DFT results

r2SCAN meta-GGA run on BeZn5SSe5 (Pm), under 0.5 GPa finished: maximum first-shell bond length around beryllium = 2.334 Å, volume change = -0.708 %